Calculated properties

| formula | symmetry | case | method | remark | result |
|---|---|---|---|---|---|
| Pr5Sn3 | I4/mcm, No. 140 | - | r2SCAN | - | cell volume per atom 31.9 Å^3/atom |
| YHf2B6 | P6/mmm, No. 191 | - | r2SCAN | - | second-highest principal plasma energy divided by the highest 1; α_sol (flat surface) 51 %; light transmittance τ_v of a layer of thickness 10 nm under daylight illumination 28 %; −Re(ε)/Im(ε) at a wavelength of 633 nm 0.00; optical reflectivity at a wavelength of 633 nm 42 %; variation of reflectance R with polarisation at 633 nm 2 points |
| Y2Pt8B | Amm2, No. 38 | - | r2SCAN | - | cell volume per atom 17.1 Å^3/atom |
| Y3FeO6 | Cmc2_1, No. 36 | - | r2SCAN+U, with HSE06's ε∞ | - | maximum piezoelectric voltage constant g_33 15.8 mV m/N; max. k_t² 0.2 %; maximum thickness-shear mode (TSM) coupling k² 0.9 %; max. harvester FoM e31,f²/ε 0.6 GPa |
| Ca2NiAlO5 | Ima2, No. 46 | - | r2SCAN | - | average interband ε_2 from 800 to 2500 nm 3.3; volume-normalized absorption cross-section of a small spherical particle in water, averaged over λ = 700–1350 nm 8.15 μm² per μm³; volume-normalized absorption cross-section of a small spherical particle in water, averaged over λ = 400–700 nm 16.0 μm² per μm³ |
| Ge3Te4 | R-3m | - | r2SCAN | - | crystal density 6.16 g/cm³; ΔE vs. competing phases 49 meV per atom; cohesion energy 2.97 eV atom⁻¹; DOS at the Fermi level 0.62 per eV per atom |
| CdGaSbTe | R3m, No. 160 | temperature: 300, grain: 50 | Boltzmann equation in r2SCAN+rVV10 | - | r2SCAN BTE lattice thermal conductivity at 300 K, averaged over x, y and z 6.83 W/(m·K); minimum principal component of κ_ph(300 K) from the BTE at the r²SCAN level 5.79 W/(m·K); highest-to-lowest directional ratio of lattice thermal conductivity κ_l at 300 K obtained by solving the BTE with r2SCAN force constants 1.27; average phonon linewidth-to-frequency ratio at 300 K from the Boltzmann transport equation with r2SCAN 1.28 %; off-diagonal fraction κ_OD/κ_L at 300 K (BTE, r2SCAN) 0.72 %; isotropically averaged lattice contribution to the thermal conductivity at 300 K for a crystallite size of 50 nm (Boltzmann equation, r2SCAN functional) 3.12 W/(m·K) |
| Ag3In2 | P-3m1, No. 164 | - | r2SCAN | - | formation energy from the elements -0.04 eV atom⁻¹ |
| Cu2ZnSiTe2S2 | Fmm2, No. 42 | temperature: 300 | r2SCAN | - | max. principal κ_L (300 K, BTE, r2SCAN) 5.45 W/(m·K); isotopically pure average lattice thermal conductivity at 300 K (r2SCAN, BTE) 4.96 W/(m·K); τ_4ph⁻¹/τ_tot⁻¹ for heat-carrying modes (r2SCAN-BTE, T = 300 K) 16.0 %; phonon mean free path at which the normalized cumulative κ_L reaches 0.5 (BTE with r2SCAN, T = 300 K) 85.1 nm; r2SCAN-BTE κ_l ∥ a at 300 K 5.45 W/(m·K); r2SCAN lattice thermal conductivity κ_L in the b direction at 300 K from the phonon Boltzmann equation 4.85 W/(m·K) |
| Rb2GeBr2F4 | I4/mmm, No. 139 | - | the Bethe-Salpeter equation for an X-ray absorption spectrum (on r2SCAN's bands) | - | Bethe–Salpeter F 1s photoabsorption cross section at the lowest-energy peak 1.51 Mb |
| HgGeS | Pmmn, No. 59 | - | r2SCAN+rVV10 | only rough, in a semimetal | second-highest principal plasma energy divided by the highest 0.80 |
| TmCd2 | P6/mmm, No. 191 | - | phonons alone in r2SCAN, at 300 K | - | r2SCAN electron mean free path at 300 K 5.5 nm |
| HfVO4 | C2/m, No. 12 | - | Boltzmann equation in r2SCAN | without scattering by spins | highest-to-lowest directional ratio of lattice thermal conductivity κ_l at 300 K obtained by solving the BTE with r2SCAN force constants 1.74; minimum principal component of κ_ph(300 K) from the BTE at the r²SCAN level 4.88 W/(m·K); orientationally averaged κ_lat at 300 K from r2SCAN 6.64 W/(m·K) |
| LaAg3S3 | R-3, No. 148 | - | AMSET without the carriers' screening of phonons (r2SCAN's bands fitted to HSE06's, with spin-orbit coupling) | - | hole mobility at 900 K (AMSET) 2 cm²/Vs; maximum p-type power factor at 900 K from AMSET 6.8 μW/(cm K²); Seebeck coefficient calculated with AMSET at 900 K and a hole concentration of 10¹⁹ cm⁻³ 567 uV/K; maximum p-type thermoelectric figure of merit at 900 K (assumed κ_L) 0.53; AMSET-calculated p-type mobility at 900 K along the axis with the second-highest mobility 2 cm²/Vs; intrinsic hole–polar-phonon scattering rate at 900 K 537.8 per ps |
| Ca5Ga2Sb6 | Pbam, No. 55 | - | r2SCAN+rVV10 | - | magnetization M 0.00 μB per atom |
| (111)-oriented ZrRhCu surface | P4/nmm, No. 129 | - | r2SCAN | - | surface energy per unit area 1.79 J/m² |